Calculated properties

Within HSE06, Ni2CoWMoSi4 (C2, monoclinic) (C2 configuration, 100% heteroatomic pairs) is found to have a DOS near EF (about ±0.4 eV) of 0.309 states/eV per atom. Within BEEF-vdW, CaPd4O8 (R-3m) (-3% biaxial strain in the (0001) plane) (remark: doubtful: the average over energy may be far from the value at the Fermi level itself, and can even change the other way) is found to have a DOS near EF (about ±0.4 eV) of 0.845 states/eV per atom. CuRu9Fe2 (P4/mmm, tetragonal) ((001) plane strained biaxially by +0.75%) was studied in v2-sregTM, where its DOS near EF (about ±0.4 eV) equals 1.104 states/eV per atom, its spin polarization near EF equals -1.81 % and its maximum spin magnetic moment on a single atom equals 1.775 Bohr magnetons. MoW2NbS8 (P3m1, trigonal) (uniaxial strain ∥ [1-100]: -2.4%) was studied in r2SCAN+rVV10, where its DOS near EF (about ±0.4 eV) equals 0.194 states/eV per atom, its strain energy per atom equals 7.134 meV per atom and its tension-positive uniaxial stress equals -5.238 GPa. Within r2SCAN, PbIr2 (Pnma, orthorhombic) (at the lattice parameters of Ir2Sn) is found to have a DOS near EF (about ±0.4 eV) of 0.514 states/eV per atom, a G_VRH of 77.06 GPa, a VRH Young's modulus of 211.8 GPa, a Voigt-Reuss-Hill Poisson ratio ν_VRH of 0.374, a polycrystalline P-wave velocity of 4.338 km/s and an aggregate shear-wave velocity VS of 1.943 km/s. Within MVS, AlGa2Te4 (C2, monoclinic) (remark: doubtful: the cells may differ in a second way, such as a distortion that only some of them made, so their differences needn't come from the stated change) is found to have a DOS near EF (about ±0.4 eV) of 0.452 states/eV per atom. Au2Cu2SnBi (Cmmm) was studied in PBEsol, where its DOS near EF (about ±0.4 eV) equals 0.336 states/eV per atom. Within HSE06, FeAu2In (Pmmm) (+3% uniaxial strain along [100]) is found to have a DOS near EF (about ±0.4 eV) of 0.307 states/eV per atom, a maximum spin magnetic moment on a single atom of 3.393 Bohr magnetons, a strain energy per atom of 1.377 meV per atom and a tension-positive uniaxial stress of 0.711 GPa.